LaRu2In2B in P4/mmm; HISS; density of states within about 0.2 eV of the Fermi energy 0.253 states/eV per atom
Na2Ga2OSe3 in C2; r2SCAN+D4; theoretical VBM–CBM gap 2.3 eV
ScSbSe in P4/nmm, +1.5% uniaxial strain along [001]; DFT (PBEsol) (remark: without LO-TO splitting); highest optical phonon frequency at Γ 259 1/cm
HfSiC2 in Pmc2_1, -3.6% biaxial strain in the (001) plane; DFT (PBEsol) (remark: without LO-TO splitting); highest optical phonon frequency at Γ 852 1/cm
LaYNi4In2 in P-6m2; DFT (PBEsol) (remark: without LO-TO splitting); highest optical phonon frequency at Γ 212 1/cm
SrClI in P4/nmm; SCAN+rVV10; mean atomic volume 31 Å³ per atom
zinc silicon nitride (ZnSiN2) in R-3m, at 8 GPa; PET-OMat-S+D3(BJ) (machine-learned potential); mean atomic volume 8 Å³ per atom
Au2AgSn in Pm; DFT (PBEsol); density of states within about 0.2 eV of the Fermi energy 0.323 states/eV per atom; Fermi velocity averaged over the Fermi surface 8.973 10⁵ m/s; G_Hill 11.84 GPa; E_Hill 34.20 GPa; isotropically averaged Drude plasma energy 6.720 eV; (ρλ)_avg over directions 11.82 10⁻¹⁶ Ω m²